Calculated properties

At the DFT-r2SCAN level, the lanthanum palladium indium oxide La2PdInO6 in P2_1/c shows a hole mass along the b-axis of 8.3 m₀, a mh* (∥ a) of 9.6 m₀ and a hole effective mass mh* normal to the (001) plane of 24 m₀.
According to DFT-r2SCAN, Cu2NdO2PrS2 in P4mm has a mh (∥ ab) of 0.97 m₀ and a hole effective mass along the c axis of 5.6 m₀.